DFT results

Formula & Symmetry & System & Functional & Result \\
\hline
Pt$_{2}$Au$_{2}$CdGe & P$\bar{6}$m2 & - & MACE-MPA-0 (machine-learned potential) & formation energy from the elements -0.12 eV/atom \\
GaP & R$\bar{3}$m & - & GFN1-xTB (tight binding) & energy difference ΔE with respect to the zincblende phase 150.5 meV atom⁻¹ \\
ScPb$_{2}$BiO$_{6}$ & Fm$\bar{3}$m & - & DFT (PBE) & volume 14.6 Å³/atom \\
Sr$_{2}$HfPbO$_{6}$ & P4/mmm & - & revPBE & calculated band-gap energy 1.70 eV \\
SiZr$_{2}$GeO$_{8}$ & Pmm2 & under an applied pressure of 1 GPa & PBE+D3(BJ) & volume 10.5 Å³/atom \\
MgBeZn$_{2}$S$_{4}$ & R3m & [1$\bar{1}$00] axis strained uniaxially by +2.4% & DFT (PBEsol) & a 3.804 Å; length of lattice vector c 36.87 Å; mass density 3.207 g/cm^3; mean NN distance 2.251 Å; shortest Be–neighbor distance in the first coordination shell 2.077 Å; longest Be bond length in the first coordination shell 2.302 Å \\
W$_{2}$V$_{2}$SeTe$_{7}$ & P3m1 & lattice fixed to that of W$_{2}$Mo$_{2}$SeTe$_{7}$ & DFT (PBEsol) & N(E) within ~0.4 eV of E$_{F}$ 0.348 states/eV per atom; electron spin polarization in an energy window around E$_{F}$ -18.80 %; maximum local spin moment 0.803 Bohr magnetons \\
YLiH$_{2}$F$_{2}$ & R3m & - & PBE+D3(BJ) & calculated E$_{g}$^dir 3.510 eV \\
MnSe & R-3m & +2% biaxial strain in the (0001) plane, other dimensions held & PBEsol+U & maximum local spin moment 4.512 Bohr magnetons \\
Hg2AsBr & P3m1 & - & MACE-MPA-0 (machine-learned potential) & frequency of the lowest Γ-point optical mode (negative values denote imaginary frequencies) 19.80 cm^-1 \\
Zr$_{3}$HfO$_{8}$ & P4/mmm & under an applied pressure of 3 GPa & PBE+rVV10L & electron effective mass m* 0.83 mₑ \\
V3Fe3Co2 & P-4m2 & +1% biaxial strain in the (001) plane & DFT (PBEsol) & out-of-plane strain normal to (001) -1.002 % \\
CdZnSc$_{4}$O$_{8}$ & F$\bar{4}$3m & - & DFT (PBEsol) & electron effective mass m* 0.38 mₑ \\
Al4HfZrC5 & R3m & +1% biaxial strain in the (0001) plane & r2SCAN meta-GGA & a 3.361 Å; length of lattice vector c 40.73 Å; mass density 5.472 g/cm^3; mean NN distance 2.091 Å; shortest Zr–neighbor distance in the first coordination shell 2.373 Å; longest Zr bond length in the first coordination shell 2.387 Å \\
filled skutterudite NaFe$_{4}$Sb$_{12}$ & - & - & DFT (PBE) & volume 22.9 Å³/atom \\
AlTaC$_{2}$ & P3m1 & - & DFT (PBEsol) & calculated band-gap energy 0.00 eV \\